Computed values

Task: estimate the HSE06+D3(BJ) result for Zr2WReS8 (#156).
Answer: calculated band gap 0.00 eV

Task: estimate the rSCAN result for iron tellurate (#136).
Answer: calculated band gap 0.42 eV

Q: What does HSE06 give for IrPd8 (I4/mmm)?
A: The calculated band gap is 0.00 eV.

Task: estimate the HSE06 result for Mg8SeTe7 (Fmm2).
Answer: calculated band gap 3.14 eV